Simulation summary

Crystal	Case	Theory	Remark	Result
polar orthorhombic (Pca21) ZrO2 with Gd on 18.8% of the cation sites and compensating vacancies on 4.69% of the O sites	stress-free, one quasi-random Zr26Gd6O61 cell, single domain, axis 1 the long one and 3 along the polarization as counted from fluorite	r²SCAN	not checked against measurements; the polar phase is strongly distorted; a more distorted form of the stress-free polar phase is lower; linear only in small strains	d31 0.9 pm/V; d32 -1.5 pm/V; d15 2.7 pm/V; d24 12.2 pm/V
lanthanum-doped ZrO2 in the polar Pca2_1 phase, La on 12.5% of cation sites with compensating V_O on 3.12% of O sites	stress-free, one quasi-random Zr28La4O62 cell, single domain, axis 1 the long one and 3 along the polarization as counted from fluorite	HSE06	not checked against measurements; the polar phase is strongly distorted	d31 -1.9 pm/V; d32 -1.4 pm/V; d15 0.1 pm/V; d24 9.5 pm/V
wurtzite GaN with B on 20.8% of the cation sites	stress-free, one quasi-random Ga38B10N48 cell, single domain	GGA-PBEsol	the same calculation in r2SCAN+rVV10 missed its lab check	d31 -1.0 pm/V; d15 -2.6 pm/V
wz-GaN with a cation-site B concentration of 12.5%	stress-free, one quasi-random Ga42B6N48 cell, single domain	LDA	the same calculation in r2SCAN+rVV10 missed its lab check	d31 -1.1 pm/V; d15 -2.3 pm/V
wurtzite-type Al0.67Sc0.33N containing Hf at 12.5% of cation sites and charge-balancing cation vacancies at 4.17% of cation sites	stress-free, one quasi-random Al24Sc16Hf6N48 cell, single domain	GGA-PBEsol	the same calculation in r2SCAN+rVV10 missed its lab check	d31 -28.1 pm/V; d15 -0.9 pm/V
antimony-doped ZrO2 in the polar Pca2_1 phase, Sb on 12.5% of cation sites with compensating V_O on 3.12% of O sites	stress-free, one quasi-random Zr28Sb4O62 cell, single domain, axis 1 the long one and 3 along the polarization as counted from fluorite	r²SCAN+rVV10	not checked against measurements; uncertain, as one strain is very soft	d31 -5.7 pm/V; d32 -3.6 pm/V; d15 -17.4 pm/V; d24 11.2 pm/V
wurtzite Al0.67Sc0.33N with Mg on 8.33% of the cation sites and Ti on 8.33% of the cation sites	stress-free, one quasi-random Al24Sc16Ti4Mg4N48 cell, single domain	r²SCAN	the same calculation in r2SCAN+rVV10 missed its lab check; uncertain, as one strain is very soft	d31 -15.9 pm/V; d15 -1.6 pm/V
dysprosium-doped Hf0.5Zr0.5O2 in the polar Pca2_1 phase, Dy on 18.8% of cation sites with compensating V_O on 4.69% of O sites	stress-free, one quasi-random Hf13Zr13Dy6O61 cell, single domain, axis 1 the long one and 3 along the polarization as counted from fluorite	r²SCAN	not checked against measurements; the polar phase is strongly distorted; a more distorted form of the stress-free polar phase is lower; uncertain, as one strain is very soft	d31 1.6 pm/V; d32 -1.5 pm/V; d15 1.3 pm/V; d24 10.0 pm/V
polar orthorhombic (Pca21) HfO2 with Ga on 12.5% of the cation sites and Ta on 12.5% of the cation sites	stress-free, one quasi-random Hf24Ga4Ta4O64 cell, single domain, axis 1 the long one and 3 along the polarization as counted from fluorite	GGA-PBEsol	not checked against measurements; uncertain, as one strain is very soft	d31 -10.6 pm/V; d32 -1.8 pm/V; d15 -8.0 pm/V; d24 10.6 pm/V
polar orthorhombic (Pca21) Hf0.5Zr0.5O2 with Y on 6.25% of the cation sites, Sc on 6.25% of the cation sites and compensating vacancies on 3.12% of the O sites	stress-free, one quasi-random Hf14Zr14Y2Sc2O62 cell, single domain, axis 1 the long one and 3 along the polarization as counted from fluorite	GGA-PBEsol	not checked against measurements; the polar phase is strongly distorted	d31 21.2 pm/V; d32 -7.3 pm/V; d15 8.6 pm/V; d24 30.8 pm/V
lutetium-doped Hf0.5Zr0.5O2 in the polar Pca2_1 phase, Lu on 12.5% of cation sites with compensating V_O on 3.12% of O sites	stress-free, one quasi-random Hf14Zr14Lu4O62 cell, single domain, axis 1 the long one and 3 along the polarization as counted from fluorite	LDA	not checked against measurements	d31 4.6 pm/V; d32 -3.8 pm/V; d15 4.9 pm/V; d24 14.7 pm/V
wurtzite-type ZnO containing Sc at 4.17% of cation sites and charge-balancing cation vacancies at 2.08% of cation sites	stress-free, one quasi-random Zn45Sc2O48 cell, single domain	HSE06	the same calculation in r2SCAN+rVV10 missed its lab check	d31 -6.5 pm/V; d15 -9.9 pm/V
Hf0.5Zr0.5O2 in the polar orthorhombic Pca2_1 structure with Mo replacing 12.5% of the cations and 6.25% of the cation sites left empty for charge compensation	stress-free, one quasi-random Zr14Hf12Mo4O64 cell, single domain, axis 1 the long one and 3 along the polarization as counted from fluorite	r²SCAN+rVV10	not checked against measurements; uncertain, as one strain is very soft	d31 -10.2 pm/V; d32 -0.4 pm/V; d15 -10.8 pm/V; d24 6.8 pm/V
gadolinium-doped Hf0.25Zr0.75O2 in the polar Pca2_1 phase, Gd on 12.5% of cation sites with compensating V_O on 3.12% of O sites	stress-free, one quasi-random Zr21Hf7Gd4O62 cell, single domain, axis 1 the long one and 3 along the polarization as counted from fluorite	GGA-PBEsol	not checked against measurements; the polar phase is strongly distorted; a more distorted form of the stress-free polar phase is lower; uncertain, as one strain is very soft; linear only in small strains	d31 -3.2 pm/V; d32 -2.5 pm/V; d15 -2.3 pm/V; d24 17.1 pm/V
wz-ZnO with a cation-site Be concentration of 25%	stress-free, one quasi-random Zn36Be12O48 cell, single domain	r²SCAN+rVV10	this method missed its lab check	d31 -4.1 pm/V; d15 -8.7 pm/V
polar orthorhombic (Pca21) Hf0.5Zr0.5O2 with Si on 6.25% of the cation sites and uncompensated vacancies on 3.12% of the O sites	stress-free, one quasi-random Hf15Zr15Si2O62 cell, single domain, axis 1 the long one and 3 along the polarization as counted from fluorite	LDA	not checked against measurements; uncertain, as one strain is very soft	d31 -0.4 pm/V; d32 -1.7 pm/V; d15 0.1 pm/V; d24 12.3 pm/V
polar orthorhombic (Pca21) Hf0.5Zr0.5O2 with Y on 12.5% of the cation sites, Ge on 6.25% of the cation sites and compensating vacancies on 3.12% of the O sites	stress-free, one quasi-random Hf13Zr13Y4Ge2O62 cell, single domain, axis 1 the long one and 3 along the polarization as counted from fluorite	LDA	not checked against measurements	d31 3.7 pm/V; d32 -1.7 pm/V; d15 1.1 pm/V; d24 14.7 pm/V
polar orthorhombic ZrO2 whose cation sites are 6.25% La and 6.25% Gd, with 3.12% of the O sites vacant to compensate	stress-free, one quasi-random Zr28La2Gd2O62 cell, single domain, axis 1 the long one and 3 along the polarization as counted from fluorite	HSE06	not checked against measurements; the polar phase is strongly distorted; uncertain, as one strain is very soft	d31 2.8 pm/V; d32 -3.0 pm/V; d15 2.8 pm/V; d24 15.0 pm/V
wurtzite GaN with Sb on 4.17% of the cation sites	stress-free, one quasi-random Ga46Sb2N48 cell, single domain	LDA	the same calculation in r2SCAN+rVV10 missed its lab check	d31 -1.1 pm/V; d15 -3.0 pm/V
polar orthorhombic (Pca21) HfO2 with Y on 12.5% of the cation sites, Si on 6.25% of the cation sites and compensating vacancies on 3.12% of the O sites	stress-free, one quasi-random Hf26Y4Si2O62 cell, single domain, axis 1 the long one and 3 along the polarization as counted from fluorite	r²SCAN+rVV10	not checked against measurements; the polar phase is strongly distorted	d31 -6.6 pm/V; d32 -2.3 pm/V; d15 -1.3 pm/V; d24 10.0 pm/V
wurtzite AlN co-doped with Mg (33.3% of cation sites) and V (16.7% of cation sites)	stress-free, one quasi-random Al24Mg16V8N48 cell, single domain	GGA-PBEsol	the same calculation in r2SCAN+rVV10 missed its lab check; the gap is narrow, which makes responses unsure	d31 -8.8 pm/V; d15 -2.3 pm/V
wurtzite GaN co-doped with Ca (25% of cation sites) and Ta (12.5% of cation sites)	stress-free, one quasi-random Ga30Ca12Ta6N48 cell, single domain	HSE06	the same calculation in r2SCAN+rVV10 missed its lab check	d31 -3.2 pm/V; d15 -7.1 pm/V
polar orthorhombic (Pca21) HfO2 with Al on 6.25% of the cation sites, Sc on 6.25% of the cation sites and compensating vacancies on 3.12% of the O sites	stress-free, one quasi-random Hf28Al2Sc2O62 cell, single domain, axis 1 the long one and 3 along the polarization as counted from fluorite	r²SCAN+rVV10	not checked against measurements; uncertain, as one strain is very soft	d31 10.2 pm/V; d32 -10.8 pm/V; d15 -2.8 pm/V; d24 44.0 pm/V
polar orthorhombic HfO2 whose cation sites are 12.5% Gd and 6.25% Si, with 3.12% of the O sites vacant to compensate	stress-free, one quasi-random Hf26Gd4Si2O62 cell, single domain, axis 1 the long one and 3 along the polarization as counted from fluorite	LDA	not checked against measurements; the polar phase is strongly distorted	d31 -4.0 pm/V; d32 -1.9 pm/V; d15 -0.2 pm/V; d24 10.4 pm/V